DFT results

transition-state theory on optB88-vdW//r2SCAN+rVV10 (no better than guessing on published processes) run on adsorbate-free Mo(110) against model SiOCH (methylated a-SiO₂, 2.8 Si-bound CH₃ and 1.4 OH per square nanometre), initial uptake of dicarbonyl(methylcyclopentadienyl)(nitrosyl)molybdenum with no inhibitor, precursor at 10 Pa (remark: r2SCAN+rVV10 missed its lab check on sticking probabilities; first steps on ideal surfaces, not a film's selectivity; one patch of a glass that a learned potential made; the slab may have a lower form; this approach missed its lab check on selectivity; uptake on Mo(110) may be too high) finished: log10 of the Mo(110)/SiOCH uptake rate ratio at 150 °C = 10.8, log10 of the Mo(110)/SiOCH uptake rate ratio at 250 °C = 9.1, log10 of the Mo(110)/SiOCH uptake rate ratio at 350 °C = 8.4